Simulation summary

Y₂In₂Al₃GaO₁₂ (R3) by r²SCAN (remark: doubtful: it includes the strain energy of another functional's geometry) -> alloy formation enthalpy from the R3 parent compounds YInGa₂O₆ and YInAl₂O₆ -1.086 meV atom⁻¹